DFT results

In2Ga2Te3Se (Fmm2, no. 42) | RPBE (remark: doubtful: it includes the strain energy of another functional's geometry) | mixing enthalpy with respect to I4/mcm InGaSe2 and I4/mcm InGaTe2: 5.774 meV per atom